DFT results

r²SCAN run on rhombohedral TaRh₅Ga₄ (R3̄m) (remark: the magnetic order is undecided) finished: net magnetic moment μ = 0.07 μB per atom